Computed values

According to vdW-DF2, La3Hf2ScGa6 (space group Cmmm) has a heat of formation of -0.37 eV atom⁻¹. At the DFT (PBEsol) level, Zr4RuRh (space group P4/mmm) shows a density of states N(E) averaged over approximately EF ± 0.2 eV of 0.790 states/eV per atom, a polycrystalline shear modulus in the Voigt-Reuss-Hill approximation of 64.45 GPa, a polycrystalline Young's modulus (Hill) of 168.9 GPa, an elastic modulus C11 of 256.6 GPa, an elastic modulus C12 of 106.9 GPa and an elastic modulus C13 of 103.5 GPa.